First-principles data

When the manganese gallium germanide MnGaGe (No. 129) is calculated with DFT (r2SCAN), the net magnetic moment is 0.94 μB/atom. When MnGaGe (P4/nmm) is measured, the saturation moment per atom is 0.553 μB (Cu2Sb type).
We ran DFT (PBE) on a (110) slab of Mn-Au-Al compound Mn2AuAl (No. 47) (4.5 Å film) and found that its net magnetic moment is 1.84 μB/atom.